r2SCAN run on orthorhombic Y₄PS₃ (space group No. 65) finished: bulk modulus B_0 = 94 GPa
r2SCAN run on HfPdAu (space group I4mm) finished: bulk modulus B_0 = 177 GPa
r2SCAN run on rhombohedral CaSiB₂O₆ (space group No. 148) finished: bulk modulus B_0 = 154 GPa
r²SCAN+rVV10 run on CH6F6N3P (space group R-3m) finished: bulk modulus B_0 = 22 GPa
r²SCAN+rVV10 run on monoclinic C₂H₈AgClN₂O₄ (space group No. 14) finished: bulk modulus B_0 = 23 GPa
r2SCAN run on trigonal CsGdS₂O₈ (space group No. 147) finished: bulk modulus B_0 = 14 GPa
r2SCAN run on ScGeSe (space group P4/nmm) finished: bulk modulus B_0 = 84 GPa
r²SCAN+rVV10 run on rhombohedral Sb₁₀S₃ (space group No. 166) finished: bulk modulus B_0 = 39 GPa
r²SCAN+rVV10 run on AgAl5Te8 (space group P-42m) finished: bulk modulus B_0 = 35 GPa
r²SCAN+rVV10 run on triclinic YPSe₂S₂ (space group No. 2) finished: bulk modulus B_0 = 22 GPa
r2SCAN run on orthorhombic Ir-Ag-Zn compound Ir₂AgZn₃ (space group No. 65) finished: bulk modulus B_0 = 183 GPa
r2SCAN run on gamma-Ni₃₁Si₁₂ finished: bulk modulus B_0 = 223 GPa
r²SCAN+rVV10 run on monoclinic C₈H₁₀K₄O₁₃ (space group No. 5) finished: bulk modulus B_0 = 29 GPa
r2SCAN run on LiTmSiO4 (space group Pnma) finished: bulk modulus B_0 = 99 GPa
r²SCAN+rVV10 run on monoclinic ordered La₃GeSe₀.₅S₁.₅ (space group No. 12) finished: bulk modulus B_0 = 73 GPa
r2SCAN run on rhombohedral Y-Rh-In compound Y₃Rh₄In (space group No. 166) finished: bulk modulus B_0 = 126 GPa
r2SCAN run on tetragonal Zr-Cu-Al compound Zr₁₂CuAl₃ (space group No. 123) finished: bulk modulus B_0 = 101 GPa
r2SCAN run on tetragonal Al₂Ir₂CrTi₂Mg (space group No. 115) finished: bulk modulus B_0 = 176 GPa
r²SCAN+rVV10 run on rhombohedral calcium bismuth telluride CaBi₂Te₄ (space group No. 166) finished: bulk modulus B_0 = 31 GPa
r2SCAN run on cubic Rh-Pt-Cu-Al compound RhPtCuAl (space group No. 216) finished: bulk modulus B_0 = 217 GPa
r2SCAN run on cubic La-Ir-Ga compound La₅Ir₃Ga₂ (space group No. 199) finished: bulk modulus B_0 = 78 GPa
r²SCAN+U run on monoclinic FeLi₂SiO₄ (space group No. 14) finished: bulk modulus B_0 = 96 GPa
r2SCAN run on tetragonal scandium ruthenium indium carbide Sc₂RuInC (space group No. 123) finished: bulk modulus B_0 = 136 GPa
r²SCAN+rVV10 run on orthorhombic Hg₃Te₂Se (space group No. 44) finished: bulk modulus B_0 = 46 GPa